First-principles data

compound  space group  system  theory  ΔE_sub [eV]
PbRu2TiO6  R3, rhombohedral  gallium atom occupying a lead lattice site, 1 out of 4  PBEsol  -1.3
CoPd5  R32, rhombohedral  iron atom occupying a cobalt lattice site, 1 out of 4  r2SCAN  -0.7